DFT results

| crystal | space group | case | functional | remark | result |
|---|---|---|---|---|---|
| tetragonal Cd₃IrAu₂ | P4/mmm | - | HSE | - | DOS near E_F (about ±0.2 eV) 0.285 states/eV per atom |
| orthorhombic Y₂PtAl | Amm2 | on the lattice of La2PtAl | GGA-PBEsol | - | DOS near E_F (about ±0.2 eV) 1.071 states/eV per atom; ⟨v_F⟩ 2.786 10⁵ m/s; Drude ħω_p (rms average over x, y and z) 3.274 eV; orientation-averaged ρλ product 14.61 10⁻¹⁶ Ω m² |
| trigonal BaSi₂ | - | +1.2% uniaxial strain along [0001] | HSE | - | DOS near E_F (about ±0.2 eV) 0.194 states/eV per atom; ⟨v_F⟩ 6.071 10⁵ m/s; E_strain 0.875 meV/atom; σ_uniaxial (tensile > 0) 0.952 GPa |
| monoclinic SnGe₃C₂ | Cm | - | r²SCAN | - | DOS near E_F (about ±0.2 eV) 0.272 states/eV per atom |
| hexagonal ZrCuSn | P6₃mc | +1.5% biaxial strain in the (0001) plane | GGA-PBEsol | doubtful | DOS near E_F (about ±0.2 eV) 0.351 states/eV per atom |
| monoclinic RuAl₃ | C2/c | - | N12 | - | DOS near E_F (about ±0.2 eV) 0.717 states/eV per atom |
| hexagonal ScPdP | P6̄2m | - | GGA-PBEsol | - | DOS near E_F (about ±0.2 eV) 0.214 states/eV per atom; modulus of rigidity (Hill average) 76.04 GPa; Young's modulus E in the Hill approximation 195.4 GPa; C11 247.1 GPa; C12 100.3 GPa; C13 109.6 GPa |
| tetragonal Ag₃ZnIn₂ | P4/mmm | on the lattice of Mg3ZnIn2 | r2SCAN+SOC | - | DOS near E_F (about ±0.2 eV) 0.334 states/eV per atom |
| cubic Ni₂GaAl | Fm3̄m | - | r²SCAN | - | DOS near E_F (about ±0.2 eV) 0.410 states/eV per atom; ⟨v_F⟩ 7.364 10⁵ m/s; Drude ħω_p (rms average over x, y and z) 7.346 eV; orientation-averaged ρλ product 7.202 10⁻¹⁶ Ω m² |
| cubic MoTi₂Al | Fm3̄m | - | r2SCAN+SOC | - | DOS near E_F (about ±0.2 eV) 0.658 states/eV per atom |
| Si2Al3 | R-3m | - | GGA-PBEsol | - | DOS near E_F (about ±0.2 eV) 0.391 states/eV per atom; Drude ħω_p (rms average over x, y and z) 12.11 eV; Drude plasma frequency for light polarized in the basal plane 12.23 eV; ħω_p,c 11.87 eV; orientation-averaged ρλ product 5.089 10⁻¹⁶ Ω m²; in-plane ρ_0 × λ (⊥ c) 5.046 10⁻¹⁶ Ω m² |
| orthorhombic Rh₂Ni₂Mg₃In | Fmmm | +3% biaxial strain in the (100) plane, other dimensions held | HSE03 | - | DOS near E_F (about ±0.2 eV) 0.207 states/eV per atom; E_strain 21.30 meV/atom; average in-plane normal stress (+ tensile, − compressive) 7.305 GPa |
| hexagonal Nb₄AuGaC₂ | P6̄m2 | - | optB88-vdW | - | DOS near E_F (about ±0.2 eV) 0.391 states/eV per atom |
| hexagonal YNi₃Zn₂ | P6/mmm | - | DFT-LDA | - | DOS near E_F (about ±0.2 eV) 0.461 states/eV per atom |
| orthorhombic La₂Ag₃AuSi₄ | C222 | at 4.5 GPa | HSE | - | DOS near E_F (about ±0.2 eV) 0.192 states/eV per atom |
| tetragonal Ti₄TaAg₃ | P4/mmm | - | r2SCAN+rVV10 | - | DOS near E_F (about ±0.2 eV) 1.065 states/eV per atom |
| orthorhombic Ru₂Ir₂Co | Immm | - | r²SCAN | - | DOS near E_F (about ±0.2 eV) 0.989 states/eV per atom; near-E_F spin polarization -12.04 %; largest on-site spin moment 1.736 μB |
| trigonal HfV₃Ga₂C₂ | P3m1 | - | r²SCAN | - | DOS near E_F (about ±0.2 eV) 0.516 states/eV per atom |
| orthorhombic NbRuIrCo | Pmmm | at 3 GPa | r²SCAN | - | DOS near E_F (about ±0.2 eV) 0.766 states/eV per atom; ⟨v_F⟩ 4.323 10⁵ m/s |
| hexagonal SrZn₅ | P6/mmm | - | vdW-DF2 | doubtful | DOS near E_F (about ±0.2 eV) 0.451 states/eV per atom |
| La2N | P-3m1 | - | optB88-vdW | - | DOS near E_F (about ±0.2 eV) 0.954 states/eV per atom; ⟨v_F⟩ 3.302 10⁵ m/s |
| ScNi4Au | F-43m | - | HSE | - | DOS near E_F (about ±0.2 eV) 0.442 states/eV per atom |
| tetragonal Zr₂Ir | I4/mmm | - | r2SCAN+D3(BJ)+SOC | - | DOS near E_F (about ±0.2 eV) 0.619 states/eV per atom; ⟨v_F⟩ 4.034 10⁵ m/s |
| δ′-NbN | - | - | mBEEF | - | DOS near E_F (about ±0.2 eV) 0.191 states/eV per atom; ⟨v_F⟩ 4.574 10⁵ m/s |
| orthorhombic Cu₂GeTe₃ | Imm2 | +2% biaxial strain in the (010) plane | HSE | - | DOS near E_F (about ±0.2 eV) 0.082 states/eV per atom; E_strain 6.905 meV/atom; average in-plane normal stress (+ tensile, − compressive) 1.974 GPa |
| rhombohedral CoPtGe₂Si₂ | R3̄m | on the lattice of CoNiGe2Si2 | r²SCAN | - | DOS near E_F (about ±0.2 eV) 0.165 states/eV per atom; Drude ħω_p (rms average over x, y and z) 5.082 eV; Drude plasma frequency for light polarized in the basal plane 5.333 eV; ħω_p,c 4.538 eV; orientation-averaged ρλ product 17.64 10⁻¹⁶ Ω m²; in-plane ρ_0 × λ (⊥ c) 16.24 10⁻¹⁶ Ω m² |
| PtNiAl2 | Fm-3m | - | BLYP | - | DOS near E_F (about ±0.2 eV) 0.399 states/eV per atom; ⟨v_F⟩ 8.006 10⁵ m/s |
| hexagonal GeCu₃ | P6₃/mmc | - | HSEsol | - | DOS near E_F (about ±0.2 eV) 0.216 states/eV per atom |
| monoclinic Ag₂HgSiSe₃Te | Cm | -0.75% biaxial strain in the (001) plane | optB86b-vdW | - | DOS near E_F (about ±0.2 eV) 0.061 states/eV per atom |
| L12 Ag₃In | - | +1.8% shear strain between [110] and [001] | r2SCAN+rVV10 | - | DOS near E_F (about ±0.2 eV) 0.284 states/eV per atom; ⟨v_F⟩ 12.80 10⁵ m/s; E_strain 0.369 meV/atom; shear stress 0.501 GPa |
| SrNi2As2 | I4/mmm | - | OFR2 | - | DOS near E_F (about ±0.2 eV) 0.626 states/eV per atom |
| orthorhombic NbWMo₄ | Cmm2 | - | GGA-PBEsol | - | DOS near E_F (about ±0.2 eV) 0.517 states/eV per atom; modulus of rigidity (Hill average) 118.4 GPa; Young's modulus E in the Hill approximation 309.5 GPa; ν_H 0.307; longitudinal acoustic velocity (polycrystalline average) 6.048 km/s; transverse sound velocity v_t of the polycrystalline aggregate 3.190 km/s |